| crystal | symmetry | theory | result |
|---|---|---|---|
| Ag2MnTi2S6 | P-31m | r²SCAN | closest Ti–S contact distance 2.46 Å; closest Mn–S contact distance 2.51 Å; closest Ag–S contact distance 2.73 Å |
| KY2CuS4 | Cmcm | r²SCAN | average QTAIM charge of K 0.83 e; average QTAIM charge of Y 2.02 e; average QTAIM charge of Cu 0.44 e; average QTAIM charge of S -1.33 e |
| LaZn12 | I4/mmm | r²SCAN | Zn–Zn nearest-neighbor distance 2.55 Å; closest La–Zn contact distance 3.18 Å |
| KRhP | P4/nmm | r²SCAN+rVV10 | average QTAIM charge of K 0.60 e; average QTAIM charge of Rh -0.15 e; average QTAIM charge of P -0.41 e |